According to HSE06, the neutral Se vacancy (VSe) (next to 1 Ag, 2 Bi and 3 Sr) in AgBiSe3Sr (space group P21/m) (24-site supercell, all Δμ = 0 relative to the elemental phases) (remark: doubtful: it includes the strain energy of another functional's geometry) has an energy of formation of 1.98 eV.
At the r²SCAN level, In2La3Mg3Pd (space group P-62m) shows an a-axis lattice constant of 7.715 Å, a c lattice constant of 4.766 Å, a crystal density of 5.580 g/cm³, an average nearest-neighbor distance of 3.025 Å and a minimum nearest-neighbour distance of 2.965 Å.
At the PBEsol level, a slab cut parallel to the (100) plane of CaGaIr2Si (with a thickness of about 8 Å, orientation given in the ordered crystal's own axes) shows an a-axis lattice constant of 4.100 Å, a unit-cell edge length b of 10.13 Å, an average nearest-neighbor distance of 2.511 Å and an out-of-plane distance between the outermost atoms of 6.283 Å.
According to MACE-MPA-0 (machine-learned potential), Co3PtNi3 (space group P63/m) (remark: without LO-TO splitting) has an ω_max(Γ) of 256 cm^-1.
At the MVS level, Al4Pt2Ti(0001) surface (space group R-3m) (13.8 Å thick film) shows a density of states within about 0.2 eV of the Fermi energy of 0.349 states/eV per atom, an electron spin polarization in an energy window around EF of 43.85 % and a highest spin moment of any atom of 0.600 μB.
At the r²SCAN level, F4O2Rb2Te(110) surface (space group C2/m) (10.4 Å thick film) shows a CBM depth below vacuum of 1.97 eV.
At the HSE06 level, a neutral Ge interstitial in Fr2GeP2 (space group Ibam) (30-atom cell, from the pure elements) shows an energy of formation of 2.15 eV.
At the PET-OMAD-S (machine-learned potential) level, Cd2S2Se3Zn3 (space group R3m) shows a G_VRH of 23.20 GPa, an E_VRH of 61.75 GPa, a c11 of 94.98 GPa, a c12 of 43.64 GPa, a c13 of 39.65 GPa and a c33 of 112.1 GPa.
According to r²SCAN, Ba2MgMoO6 (space group Fm-3m) has a G_VRH of 82.68 GPa, an E_VRH of 206.2 GPa, a c11 of 220.0 GPa, a c12 of 93.50 GPa, a c44 of 98.93 GPa and a Poisson's ratio (Voigt–Reuss–Hill average) of 0.247.
At the PBEsol level, a substitutional Ni impurity at the Rh site (NiRh) in Mg2RhSn (space group P63/mmc) (1-in-8 replacement) shows a ΔE_sub of 0.66 eV.
According to PBEsol, Ni2Sc2Zn(010) surface (space group Immm) (10.2 Å thick film) has a work function φ of 3.97 eV.
According to r²SCAN, a substitutional Cu impurity at the Be site (CuBe) in chalcopyrite-type BeP2Si (1-in-16 replacement) has an a-axis lattice constant of 5.121 Å, a c lattice constant of 10.22 Å, an average nearest-neighbor distance at the 4-coordinate dopant site of 2.243 Å and a volumetric strain based on volume per atom of 0.335 %.
At the PBEsol level, GeMnSi (space group Fmm2) shows a cell volume per atom of 12.4 Å^3/atom.
At the MS-PBEl level, the neutral P vacancy (VP) in CuPSr (space group P-6m2) (24-site supercell, all Δμ = 0 relative to the elemental phases) (remark: doubtful: it includes the strain energy of another functional's geometry) shows an energy of formation of 3.37 eV.
According to SOGGA, NbVO5 (space group Pmn21) has a mh* (harmonic average over directions) of 2.239 mₑ.
At the PBEsol level, In6O (space group R-3m) (remark: doubtful) shows a density of states within about 0.4 eV of the Fermi energy of 0.366 states/eV per atom.